Calculated properties

Within r²SCAN, LaGe (Cmcm) is found to have a shear modulus of 36 GPa and a Young's modulus of 91 GPa.

Within HSE, Fe2Ba2OS2F2 (No. 139) is found to have a calculated least direct gap of 3.20 eV.

Y2PdSe (yttrium palladium selenide) (No. 63) was studied in r2SCAN+rVV10, where its bulk modulus equals 88 GPa.

the Y-Zn-Ga compound Y4ZnGa3 (No. 44) (gap: HSE06, wavelength: 365, period: 100, width: 30, height: 150) was studied in an index that was given by hand (remark: with an index that was given by hand), where its wire-grid extinction ratio at 365 nm equals 21.9 dB, its wire-grid transmittance at 365 nm equals 65 %, its film's refractive index n at 365 nm equals 1.69 and its film's extinction coefficient k at 365 nm equals 2.52.